DFT results

MgZn2S2Se (P3m1); DD-r²SCANH; computed widest gap near the Fermi level 3.622 eV; computed gap between filled and empty levels 3.622 eV
Cu₃Ga₃Se₂Te₄ (Cc), neutral Te vacancy defect (site 4 of 4), 24-atom cell; r²SCAN+rVV10; computed widest gap near the Fermi level 0.328 eV; computed gap between filled and empty levels 0.328 eV
Bi₂Li₄Sr (R3̄m); HSE06 hybrid DFT; computed widest gap near the Fermi level 0.952 eV; computed gap between filled and empty levels 0.952 eV
O₅Sc₂Sr₂ (C2/m), neutral native O interstitial, 36-atom cell; r2SCAN meta-GGA; computed widest gap near the Fermi level 4.291 eV; computed gap between filled and empty levels 4.291 eV
CdP₂Sn chalcopyrite, Ge dopant on a Sn site, 1 in 10; DD-PBE0; computed widest gap near the Fermi level 0.999 eV; computed gap between filled and empty levels 0.999 eV [experiment: undoped CdP2Sn (chalcopyrite, I-42d): band gap 1.17 eV (298 K, direct)]
IrNaS₂ (R3̄m), Sb dopant on a S site, 1 in 26; HSE06 hybrid DFT (remark: doubtful: the cells may be in different spin or electronic states, so their differences needn't come from the stated change); computed widest gap near the Fermi level 1.894 eV; computed gap between filled and empty levels 0.000 eV
Al₃Ga₂In₃N₈ (Cmm2), Zn dopant on a Ga site (site 2 of 2), 1 in 4; HSE06 hybrid DFT; computed widest gap near the Fermi level 1.389 eV; computed gap between filled and empty levels 0.000 eV; net spin moment of the cell 1 μB; largest spin moment on one atom 0.198 μB
AlAsGa₂Sb₂ (P2), P dopant on a Sb site (site 3 of 3), 1 in 8; DFT (PBEsol); computed widest gap near the Fermi level 0.339 eV; computed gap between filled and empty levels 0.339 eV
Br₅In₂K₃ (I4/mmm), neutral In antisite on the K site (site 1 of 2), 30-atom cell; HSE03; computed widest gap near the Fermi level 2.194 eV; computed gap between filled and empty levels 2.194 eV
C₂MgO₆Sr (R3̄), Si dopant on a C site, 1 in 8; DFT (PBEsol); computed widest gap near the Fermi level 4.535 eV; computed gap between filled and empty levels 4.535 eV
MoS₇SeW₃ (Pm), Br dopant on a S site (site 6 of 7), 1 in 28; MS-B86bl; computed widest gap near the Fermi level 1.004 eV; computed gap between filled and empty levels 0.000 eV
BaSe₄Sn₂Sr (P2/m), Ge dopant on a Sn site (site 1 of 2), 1 in 8; HSE06 hybrid DFT; computed widest gap near the Fermi level 1.656 eV; computed gap between filled and empty levels 1.656 eV
2H-ScCuO2 (P63/mmc), Ca substituting for Sc, 1 in 8; r2SCAN meta-GGA; computed widest gap near the Fermi level 2.527 eV; computed gap between filled and empty levels 0.000 eV [experiment: undoped ScCuO2 (phase not stated): optical gap 3.3 eV]
Cd₃Pb₄S₇ (Cm), neutral Cd antisite on the Pb site (site 3 of 4), 42-atom cell; HSE06 hybrid DFT; computed widest gap near the Fermi level 1.545 eV; computed gap between filled and empty levels 1.545 eV
Al₂GaSb₃ (Cc), Te dopant on a Sb site (site 1 of 3), 16.7% Te; HSE06 hybrid DFT; computed widest gap near the Fermi level 1.191 eV; computed gap between filled and empty levels 0.000 eV
F₅FrMnRb (Pmmm), Ge dopant on a Mn site, 1 in 4; DFT (PBEsol) (remark: doubtful: the moment doesn't fit the electron count, so bands are partly filled on this k-mesh); computed widest gap near the Fermi level 1.019 eV; computed gap between filled and empty levels 0.000 eV